Cs3BAs2 in C2/c, (110)-oriented surface, 6.7 Å film | DFT (r2SCAN) | ionization energy: 2.40 eV